Within rev-vdW-DF2, Ru(C2H5)(CO)2_ads on ruthenium (10-15) is found to have a d_min(Ru_ads-Ru_surf) of 2.58 Å, a shortest adsorbate-to-substrate C–Ru bond distance of 2.03 Å, a shortest adsorbate-to-substrate O–Ru bond distance of 2.38 Å, a r_max(Ru–C), adsorbate-internal bonds of 2.42 Å, a d_Ru–H of the adsorbed species of 1.95 Å and a d_C–H of the adsorbed species of 1.16 Å.